[optB88-vdW//rev-vdW-DF2] Al[N(CH3)2]2 adsorbate on the Al-terminated Al3Ti(110) slab (remark: the same calculation in rev-vdW-DF2 missed its lab check): formation energy ΔE_f with respect to solid aluminum and gaseous CH4, NH3 and H2 = 0.88 eV
[r2SCAN] interstitial O in a-InGaZnO4 cooled at a rate of 3 K ps⁻¹, at a site where it rests at charge 0 as a peroxide ion, with O bonded to In at 2.19 Å, In at 2.22 Å, Zn at 2.26 Å, and O bonded to Ga at 2.10 Å, Zn at 2.11 Å, Fermi level at the conduction band minimum, against ½O2 (remark: a learned potential made the glass; not checked against measurements, and a related check on crystals missed; a single hole may be bound too weakly; one site in one model): formation energy of the defect in the -1 charge state = 0.06 eV
[LDA] zinc- and silicon-codoped wurtzite Al0.75Sc0.25N, with 4.17% and 4.17% of cation sites occupied, respectively, fully relaxed, single Al32Sc12Si2Zn2N48 SQS, single domain (remark: the same calculation in r2SCAN+rVV10 missed its lab check): piezoelectric charge coefficient (d33) = 18.4 pm/V, piezoelectric charge coefficient (d31) = -6.8 pm/V, piezoelectric charge coefficient (d15) = -3.1 pm/V, d33,f piezo coefficient of a clamped thin film (c-axis direction) = 10.46 pm/V
[rev-vdW-DF2] SiI3CH3/Mo3Si(110) (Si-terminated): change in zero-point energy upon adsorption = 0 eV, net Bader charge of the adsorbate = -0.56 e, work-function difference between the surface with and without the adsorbate, one adsorbate per 1.35 nm² = -0.18 eV, highest unscaled harmonic adsorbate frequency ω_max = 3034 cm⁻¹
[LAK on r2SCAN geometries] amorphous In-Ga-Zn oxide (In:Ga:Zn = 1:4:1), In atom (bonded to 5 O; to 6 O without the defect; 3.35 Å from the defect) at interstitial H (charge +1; as a hydroxyl; nearest metals Ga at 2.5 Å, Zn at 2.5 Å, In at 3.0 Å, Ga at 3.4 Å and In at 3.4 Å) (remark: such values missed their lab check, which had only other elements; a learned potential made the glass): quadrupole coupling constant C_Q of ¹¹⁵In = 338 MHz
[HSE06-D3(BJ)//r2SCAN+rVV10] a-SiO2 (4.1 Si-CH3/nm²), reaction RuO4 → RuO4 (which only trades O with the surface, and is left with no bond to it), 1.45 nm² surface unit cell (remark: not checked against measurements; a product has no bond to the surface, and might desorb; may include the release of crowding strain; one patch of a glass that a learned potential made; other bonds change too; the slab may have a lower form): reaction energy to the adsorbed products, relative to the separated reactants = -0.37 eV
[HSE06] diamond cubic Si [Fd-3m], Pt on Si's site, in its lowest form at each charge (remark: a charge isn't stable at this strain): formation energy shift for q = +2 at E_F = E_V under -2% in-plane biaxial strain on (001), energetically preferred orientation = 151 meV, formation energy shift for q = +2 at E_F = E_V under +2% in-plane biaxial strain on (001), energetically preferred orientation = 316 meV, ΔE_form (-1% strain, uniaxial stress ∥ [110], q = +2, E_F at VBM, most stable orientation) = 142 meV, ΔE_form (+1% strain, uniaxial stress ∥ [110], q = +2, E_F at VBM, most stable orientation) = 78 meV
[transition-state theory on optB88-vdW//r2SCAN+rVV10] amorphous TiO2 with 4.1 OH/nm², MoCl5 adsorbed on a full inhibitor layer of 3-hexyne (bound by hexyne + H* → C6H11*; 2.7 per nm²), less one molecule per cell,, 1.46 nm² slab cell, gas phase at 10 Pa (remark: not checked against measurements; one patch of a glass that a learned potential made; with estimated vibrations): log₁₀ of the equilibrium fractional surface coverage of the undissociated molecule at 400 °C, reactions excluded = -2.8
[harmonic transition-state theory on RPBE//rev-vdW-DF2] bond scission in SiH3Cl* giving SiH2Cl* + H* on Si-terminated tetragonal MoSi2(112) after adsorption of an additional 16.9 Si atoms nm⁻², 1.24 nm² surface supercell (remark: the surface itself rearranges; the layer rearranges into a lower form than its reference; the layer has a lower arrangement that the search missed; counts from the reactant's rearranged layer): log10 of the reverse reaction rate per site in s⁻¹ at unit coverages and 300 °C = -2.6
[r2SCAN+rVV10] one Ni atom on substrate-free monolayer 1H-MoSe2 with an isolated O_Se point defect in the top Se sublayer, at the saddle point for penetration through the sheet (remark: the path crosses beside the opening): sheet deformation energy = 2.55 eV
[r2SCAN] amorphous In-Ga-Zn-O (In:Ga:Zn = 4:1:1), 13 O atoms (those within 4 Å of the defect) at an O vacancy holding one H (charge +1; as H on metal; the missing O was bonded to 2 In and 1 Ga; nearest metals In at 2.0 Å, In at 2.2 Å, Ga at 2.9 Å, In at 3.3 Å and In at 3.9 Å) (remark: not checked against measurements; a learned potential made the glass; includes a lasting rearrangement of the glass; without the cell's charged background, about 0.2 eV higher per unit of positive charge): average initial-state O 1s core-level binding energy shift relative to the same atoms in the defect-free structure = 0.06 eV
[CCSD(T)//ωB97X-D3(BJ)] gas-phase dissociation GaMe2(nPr) → GaMe2 + nPr (remark: not checked against measurements): bond strength (BDE, 0 K) = 3.13 eV